{"compound": "perovskite CrYO₃", "system": "temperature: 600", "method": "Boltzmann equation in the hybrid HSE06", "average phonon linewidth as a percentage of frequency at 600 K from a BTE calculation at the HSE06 level [%]": 3.11, "off-diagonal share of the lattice thermal conductivity at 600 K in an HSE06 BTE calculation [%]": 12.59}